Simulation summary

## NaBaBi [P-62m], (0001) in-plane biaxial strain of +2.25%, no out-of-plane cell relaxation
SevenNet-0 (machine-learned potential) results
ΔE vs. the undeformed cell: 5.401 meV/atom
average in-plane stress (σxx + σyy)/2 (tensile > 0): 0.954 GPa

## rutile germanium oxide, ε_biax = +1% in the (001) plane
PBEsol results
unit-cell edge length a: 4.470 Å
unit-cell parameter c: 2.870 Å
mass density: 6.059 g/cc
mean NN distance: 1.883 Å
shortest bond length from Ge to its first coordination sphere: 1.883 Å
longest Ge bond length in the first coordination shell: 1.941 Å
measured: unstrained GeO2 (C4 (rutile) type, P42/mnm): a = 4.4, c = 2.87 Å; unstrained GeO2 (α, tetragonal, P42/mnm): density = 6.239 g/cm³ (293 K)